{"compound": "B4 zinc oxide", "system": "pair made of oxygen-site sulfur and zinc-site copper, charge +2, spin 1/2, about C1 symmetry, nucleus: Zn with 4 O at 1.91 to 2.03 Å and 1 Cu at 2.59 Å, 2.59 Å from the atom with the most spin", "method": "DD-PBE0 on HSE06 geometries", "remark": "the isotropic part lacks core polarization", "a_iso(⁶⁷Zn) [MHz]": -7.13, "⁶⁷Zn anisotropic hyperfine constant b (A∥ = a + 2b) [MHz]": 0.84}